Within PBEsol ΔSCF on r2SCAN+rVV10 geometries, a surface Hf atom (bonded to 6 O, and to Cl of the adsorbate; 1.0 Å below the adsorbate-free surface's top heavy atom) beside reacted MoO2Cl2 (split into ClMoO2 (on Hf and O) and Cl (on Hf)) on pristine (001) facet of m-HfO2 (coverage 0.95 × 10¹⁴ cm⁻²) (remark: its lab check passed, but had no case like this; the surface is metastable, as it has a lower form; other products may be lower; less sure for a transition metal in a compound) is found to have a core-level Hf 4f7/2 binding-energy shift (relative to the substrate's own line) of -0.09 eV.

A Hf atom (bonded to 4 N, and to O of the surface) of intact adsorbed Hf(NEtMe)4 on SiO2 (amorphous, 4.1 surface OH per nm²) (coverage 0.69 × 10¹⁴ cm⁻²) was studied in r2SCAN ΔSCF on r2SCAN+rVV10 geometries (remark: not checked against measurements; one small patch, and a learned potential made the glass; the surface is metastable, as it has a lower form; at best metastable, as a reacted form is lower; less sure for a transition metal in a compound), where its core-level Hf 4f7/2 binding-energy shift (relative to Hf bonded to 4 N in gaseous Hf(NEtMe)4) equals 0.67 eV, its initial-state part of the Hf 4f7/2 shift (relative to Hf bonded to 4 N in gaseous Hf(NEtMe)4) equals 1.25 eV and its final-state (screening) part of the Hf 4f7/2 shift (relative to Hf bonded to 4 N in gaseous Hf(NEtMe)4) equals -0.58 eV.